DFT (PBEsol) gives Bi2Ba5OS in P4/mmm a Debye temperature Θ_D from the average sound velocity of 189.7 K.

HSE12+SOC predicts that MgBaSe2 in P6_3/mmc has a Debye temperature Θ_D from the average sound velocity of 243.1 K.

DFT (PBEsol) gives InY3S6 in R3 a Debye temperature Θ_D from the average sound velocity of 279.6 K.

DFT (PBEsol) gives Ga3Y2N5 in Imm2 a Debye temperature Θ_D from the average sound velocity of 500.4 K and a hole conductivity effective mass (directional harmonic mean) of 0.777 m₀.

hybrid DFT (HSE06) predicts that Ga3MoSc2 in R-3m has a Debye temperature Θ_D from the average sound velocity of 431.1 K.

PET-OMAD-S (machine-learned potential) predicts that ordered Hg0.25Zn0.75Te in Cm has a Debye temperature Θ_D from the average sound velocity of 185.7 K.

DFT (r2SCAN) predicts that RuPt3 in Pmmm has a Debye temperature Θ_D from the average sound velocity of 331.1 K.

DFT (PBEsol) predicts that VPdS2 in R-3m has a Debye temperature Θ_D from the average sound velocity of 430.3 K.

hybrid DFT (HSE06) gives Ga2CuPd in P4/mmm a Debye temperature Θ_D from the average sound velocity of 213.6 K.

DFT (PBEsol) predicts that HgBeGeSe4 in I-4 has a Debye temperature Θ_D from the average sound velocity of 225.4 K.

hybrid DFT (HSE06) gives AlHf2Si2 in Immm a Debye temperature Θ_D from the average sound velocity of 412.1 K.

SevenNet-l3i5 (machine-learned potential) gives Bi2Ba2O2Se3 in C2/m a Debye temperature Θ_D from the average sound velocity of 171.9 K.

DFT (PBEsol) gives ordered Hg0.125Zn0.875Te in P3m1 a Debye temperature Θ_D from the average sound velocity of 207.8 K.

DFT (PBEsol) predicts that ZrSrO2S in P4mm has a Debye temperature Θ_D from the average sound velocity of 380.9 K.

DFT (PBEsol) predicts that RaNa4P2 in R-3m has a Debye temperature Θ_D from the average sound velocity of 260.4 K.

DFT (PBEsol) gives PbAg2Se2Te in Cmc2_1 a Debye temperature Θ_D from the average sound velocity of 123.3 K.